Compound  Space group  System  Method  Remark  Result
1T-HfS₂  -  Pdᵢ center  r2SCAN+rVV10  this charge state isn't settled  distance from the Pd atom to its nearest neighbour, S (charge +2) 2.53 Å
Zn4SeS3  P-43m  Pd on Zn's site, an ordered alloy  r2SCAN meta-GGA  this charge state isn't settled  distance from the Pd atom to its nearest neighbour, S (charge +1) 2.39 Å; displacement of the Pd atom from the lattice site (charge +1) 0.05 Å